h-BN (P63/mmc), Al on B's site next to B on N's site, at the measured lattice, charge -1, spin 1/2, about Cs symmetry, nucleus: Al with 3 N at 1.77 to 2.05 Å and 1 B at 1.91 Å, part of the defect, 1.91 Å from the atom with the most spin
functional: hybrid DFT (HSE06)
remark: the isotropic part lacks core polarization
smallest-magnitude principal component of A(²⁷Al): 249 MHz
²⁷Al principal hyperfine constant A_ii (middle in magnitude): 250 MHz
largest-magnitude principal component of A(²⁷Al): 320 MHz

bare Ru(10-10), recoil ejection of Ru from the surface, kick 50° from the outward normal at a random open azimuth to the Ru atom, which has 8 Ru-Ru bonds to the surface and is outermost, 0.92 nm² cell at 0 K
functional: r²SCAN molecular dynamics
remark: this method missed its lab check on differences between elements' cohesive energies; r2SCAN probably overstates the slab's magnetism; it probably has to squeeze past another atom; a weaker kick sends it skimming sideways, and might free it in the end; from the kinematics of one elastic head-on hit from behind, so not a sputtering threshold
minimum He ion energy needed to transfer the threshold recoil energy: 114 eV
minimum Ne ion energy needed to transfer the threshold recoil energy: 30.2 eV
minimum Ar ion energy needed to transfer the threshold recoil energy: 20.6 eV
minimum Kr ion energy needed to transfer the threshold recoil energy: 16.9 eV
minimum Xe ion energy needed to transfer the threshold recoil energy: 17.0 eV
minimum incident electron energy to transfer the threshold recoil energy: 514 keV

ordered Hf₀.₅Zr₀.₅O₂ (Pc), N–Sc complex (N_O–Sc_Hf), polar orthorhombic phase, Hf and Zr in alternate (001) planes, charge +1, spin 1/2, on the O site with 2 Hf and 1 Zr at a mean 2.11 Å, about C1 symmetry, nucleus: O with 2 Zr at 2.04 to 2.15 Å and 1 Hf at 2.09 Å, 2.58 Å from the atom with the most spin
functional: PBEsol on HSE06 geometries
¹⁷O Fermi contact term: -7.93 MHz
anisotropic part b of the ¹⁷O hyperfine interaction (A∥ = a_iso + 2b): -6.24 MHz
C_Q(¹⁷O): 1.41 MHz
net spin within the atom's Voronoi cell: 0.040 electrons

a single Ag adatom at a B step (with a triangular microfacet) of Pt(111)
functional: transition-state theory on PBEsol
remark: the same calculation in r2SCAN+rVV10 missed its lab check on barriers
adatom jump rate per path on the terrace at 25 °C: 1.5e+10 s⁻¹
adatom jump rate per path on the terrace at 100 °C: 3.8e+10 s⁻¹